DFT results

## orthorhombic BaBF5(100) slab (Pmn21, #31), 7.4 Å film
PBEsol+D3 results
VBM depth below vacuum: 7.61 eV